Calculated properties

Q: What does r²SCAN give for Ta2W2CN [P2/m]?
A: The DOS near E_F (about ±0.4 eV) is 0.441 states/eV per atom.

Q: What does r²SCAN give for trigonal Al4 As4 Bi1 In2 P1 [#156] (m/n superlattice, m = 1, n = 1)?
A: The DOS near E_F (about ±0.4 eV) is 0.133 states/eV per atom.

Q: What does LDA give for orthorhombic As1 Bi1 Li2 Mg2 [#25] (m/n superlattice, m = 3, n = 3)?
A: The DOS near E_F (about ±0.4 eV) is 0.140 states/eV per atom.

Task: estimate the SCAN result for tetragonal Co2 Cu4 Ni1 Pt1 [#99] (m/n superlattice, m = 1, n = 1).
Answer: DOS near E_F (about ±0.4 eV) 0.608 states/eV per atom, spin polarisation in the vicinity of the Fermi level -44.55 % and maximum spin magnetic moment on a single atom 2.023 Bohr magnetons